{"compound": "La3 Mg1 O1", "space_group": "Pm3̄m", "method": "HSE12s", "remark": "without LO-TO splitting", "maximum zone-center phonon frequency (no LO-TO splitting) [cm⁻¹]": 321}
{"compound": "Cl3 H4 N1 Sn1", "space_group": "R3", "method": "MACE-MPA-0+D3(BJ) (machine-learned potential)", "remark": "without LO-TO splitting", "maximum zone-center phonon frequency (no LO-TO splitting) [cm⁻¹]": 3263}